First-principles data

La2NiSnO6 in P4/mmm, at 1.5 GPa
functional: PBEsol
density of states within about 0.2 eV of the Fermi level: 0.156 states/eV per atom
spin polarisation near the Fermi level: 9.44 %
largest spin moment on one atom: 0.431 μB

Al1 Lu3 Ru2 in P4/mmm, No. 123, -3.6% biaxial strain in the (001) plane
functional: PBEsol
density of states within about 0.2 eV of the Fermi level: 0.525 states/eV per atom
energy relative to the unstrained cell: 28.14 meV/atom
mean in-plane stress, positive in tension: -6.492 GPa

ScTe in P63/mmc
functional: PBEsol
density of states within about 0.2 eV of the Fermi level: 0.543 states/eV per atom

Mo2 Ta2 W3 in R-3m, No. 166, -1% biaxial strain in the (0001) plane
functional: PBEsol
density of states within about 0.2 eV of the Fermi level: 0.409 states/eV per atom
energy relative to the unstrained cell: 4.202 meV/atom
mean in-plane stress, positive in tension: -4.106 GPa

Ag1 Co4 in R-3m, No. 166
functional: BEEF-vdW
density of states within about 0.2 eV of the Fermi level: 0.921 states/eV per atom
spin polarisation near the Fermi level: -69.59 %
largest spin moment on one atom: 1.700 μB

Ag2 Fe4 Pt3 in C2/m, No. 12
functional: PBEsol
density of states within about 0.2 eV of the Fermi level: 0.754 states/eV per atom
spin polarisation near the Fermi level: -57.56 %
largest spin moment on one atom: 2.888 μB

Cu7 Rh1 in Fm-3m, No. 225, -1% biaxial strain in the (001) plane
functional: LDA
density of states within about 0.2 eV of the Fermi level: 0.443 states/eV per atom
energy relative to the unstrained cell: 1.213 meV/atom
mean in-plane stress, positive in tension: -1.835 GPa

Pb2 Si3 Sn3 in P3m1, No. 156, on the lattice of Sn3Ge2Si3
functional: mBEEF
density of states within about 0.2 eV of the Fermi level: 0.103 states/eV per atom

Ta2SnS2Se4 in P3m1
functional: vdW-DF2
density of states within about 0.2 eV of the Fermi level: 0.687 states/eV per atom

VSiGe in P3112
functional: WC
density of states within about 0.2 eV of the Fermi level: 0.607 states/eV per atom

CuMg5 in P4/mmm
functional: r2SCAN
remark: doubtful
density of states within about 0.2 eV of the Fermi level: 0.334 states/eV per atom

rock-salt CdTe, +0.75% biaxial strain in the (110) plane
functional: HSE06
density of states within about 0.2 eV of the Fermi level: 0.324 states/eV per atom
mean Fermi velocity: 5.156 10⁵ m/s
energy relative to the unstrained cell: 0.440 meV/atom
mean in-plane stress, positive in tension: 0.607 GPa

Ti in P6/mmm, +3.6% shear strain between [11-20] and [1-100]
functional: AM05
density of states within about 0.2 eV of the Fermi level: 1.011 states/eV per atom
mean Fermi velocity: 2.145 10⁵ m/s

Hf3TaCu4 in P4/mmm
functional: HLE17
density of states within about 0.2 eV of the Fermi level: 0.948 states/eV per atom

Al1 Mo4 Ru3 in Pmmm, No. 47
functional: LDA
density of states within about 0.2 eV of the Fermi level: 1.160 states/eV per atom

Al2 As3 In3 N2 in R3m, No. 160, +1.2% biaxial strain in the (0001) plane
functional: r2SCAN
density of states within about 0.2 eV of the Fermi level: 0.068 states/eV per atom
energy relative to the unstrained cell: 2.839 meV/atom
mean in-plane stress, positive in tension: 1.904 GPa

tetragonal YC2 in I4/mmm, +3.6% shear strain between [100] and [001]
functional: HISS
density of states within about 0.2 eV of the Fermi level: 0.211 states/eV per atom
mean Fermi velocity: 10.82 10⁵ m/s
energy relative to the unstrained cell: 1.269 meV/atom
shear stress: 0.825 GPa

Co6ZnGe in P4/mmm, spins ferromagnetic
functional: LDA
density of states within about 0.2 eV of the Fermi level: 1.389 states/eV per atom
spin polarisation near the Fermi level: -64.90 %
largest spin moment on one atom: 1.597 μB

C2 Cr2 Mo1 Ta1 in Pm, No. 6
functional: LDA
density of states within about 0.2 eV of the Fermi level: 0.741 states/eV per atom

Ba1 Se2 Te1 in P4mm, No. 99
functional: HSE06
remark: doubtful: the k-mesh, or the interpolation on it, may be too coarse
density of states within about 0.2 eV of the Fermi level: 0.081 states/eV per atom

Mg4LaGe3 in P4/mmm
functional: HSE06
density of states within about 0.2 eV of the Fermi level: 0.247 states/eV per atom
shear modulus (Hill average): 36.75 GPa
Young's modulus (Hill average): 91.53 GPa
elastic constant C11: 122.7 GPa
elastic constant C12: 23.63 GPa
elastic constant C13: 35.40 GPa

Au6 Co1 Li1 Mn1 in Cm, No. 8
functional: HSE06
remark: doubtful: the cells may be in different spin or electronic states, so their differences needn't come from the stated change
density of states within about 0.2 eV of the Fermi level: 0.272 states/eV per atom
spin polarisation near the Fermi level: -23.87 %

Bi1 Li1 Mg1 Pt1 in F-43m, No. 216, on the lattice of LiMgPtSb
functional: rMS-RPBEl
density of states within about 0.2 eV of the Fermi level: 0.160 states/eV per atom
mean Fermi velocity: 6.930 10⁵ m/s

Mo1 Nb1 Pt6 in P4/mmm, No. 123, -1.5% biaxial strain in the (001) plane
functional: r²SCAN+SOC
density of states within about 0.2 eV of the Fermi level: 0.728 states/eV per atom
largest spin moment on one atom: 1.861 μB
largest orbital moment on one atom, in size: 0.053 μB

Ag2 Cu1 In2 in I4mm, No. 107
functional: PBEsol
density of states within about 0.2 eV of the Fermi level: 0.279 states/eV per atom

Cu1 Ir3 La2 Zn4 in P-4m2, No. 115, on the lattice of La2Ir3CuAl4
functional: r2SCAN
density of states within about 0.2 eV of the Fermi level: 0.387 states/eV per atom

Hf5 Mg1 in P-62m, No. 189
functional: LDA (VWN)
density of states within about 0.2 eV of the Fermi level: 0.922 states/eV per atom

Cu2 S1 Te1 in Cmc2<sub>1</sub>, No. 36, on the lattice of Ag2TeS
functional: optPBE-vdW
remark: doubtful: a control may not isolate what it is meant to, or may not be quite as described
density of states within about 0.2 eV of the Fermi level: 0.140 states/eV per atom

Ba1 Cd1 Pd2 in Pmmn, No. 59
functional: PBEsol
density of states within about 0.2 eV of the Fermi level: 0.391 states/eV per atom
shear modulus (Hill average): 18.72 GPa
Young's modulus (Hill average): 49.20 GPa
Poisson's ratio (Hill average): 0.314
longitudinal speed of sound in a polycrystal: 2.977 km/s
transverse speed of sound in a polycrystal: 1.549 km/s

K1 Ni2 P2 Sb2 in Immm, No. 71
functional: r2SCAN
density of states within about 0.2 eV of the Fermi level: 0.409 states/eV per atom

Cu1 Hf1 In1 in P-62m, No. 189, +1.5% biaxial strain in the (0001) plane
functional: WC
density of states within about 0.2 eV of the Fermi level: 0.405 states/eV per atom

Ag1 Au6 Pt1 in I4/mmm, No. 139
functional: LDA
density of states within about 0.2 eV of the Fermi level: 0.319 states/eV per atom